evGW@r2SCAN run on K4SeTe (space group P4/mmm) finished: theoretical VBM–CBM gap = 4.39 eV
mTASK run on ordered AgGaTe0.5S1.5 (space group C2, #5) finished: theoretical VBM–CBM gap = 2.12 eV
DFT-LDA run on K2LiScI2Br4 (space group I4/m, #87) finished: theoretical VBM–CBM gap = 2.70 eV
r2SCAN+SOC run on Zr6Nb (space group R-3, #148) finished: theoretical VBM–CBM gap = 0.00 eV
HSE run on PbSTe (space group P63mc) finished: theoretical VBM–CBM gap = 0.00 eV
WC run on ordered Mg0.25Cd0.25Hg0.5Te (space group P3m1, #156) (remark: doubtful: the gap is so narrow that the bands may be crossed or inverted) finished: theoretical VBM–CBM gap = 0.04 eV
B3PW91 run on Ca2PtH4 (space group I4/mmm) finished: theoretical VBM–CBM gap = 1.01 eV
DFT-LDA run on ZrGa2Al3 (space group P-4m2) finished: theoretical VBM–CBM gap = 0.00 eV
TASK run on In3GaSe2S2 (space group R3m) finished: theoretical VBM–CBM gap = 1.83 eV
GGA-PBEsol run on Cs6OTeS (space group P3m1, #156) finished: theoretical VBM–CBM gap = 1.91 eV
PBEsol+DMFT run on MgNbVO2F8 (space group Cm, #8) finished: theoretical VBM–CBM gap = 2.51 eV
HSE run on Au2Ag2SnSb (space group R3m, #160) finished: theoretical VBM–CBM gap = 0.00 eV
evGW0@r2SCAN run on Ca2In4SO7 (space group R3m, #160) finished: theoretical VBM–CBM gap = 3.20 eV
r2SCAN+SOC run on Sc2SnSeS3 (space group Cm) finished: theoretical VBM–CBM gap = 0.60 eV
r²SCAN run on CaAlSnGe2 (space group Cm) finished: theoretical VBM–CBM gap = 0.00 eV
HSEsol run on SrCaAl (space group P4/nmm, #129), fixed SrCaZn cell finished: theoretical VBM–CBM gap = 0.00 eV